Simulation summary

## Ir8Mg, slab model of the (110) surface, about 12 Å thick ({100} on the underlying cubic axes), with Co for the outermost Ir
HISS results
remark: doubtful
work function: 3.24 eV

## HfSe6TaZr, Ta_Hf^× in a sheet, 36-atom cell
DFT-LDA results
work function: 5.42 eV